DFT results

DFT-LDA gives monoclinic PbGeSe3 (space group No. 10) (remark: doubtful: it includes the strain energy of another functional's geometry) an energy of mixing from Ge2Se3 and Pb2Se3 in the R-3m structure of 40.16 meV/atom.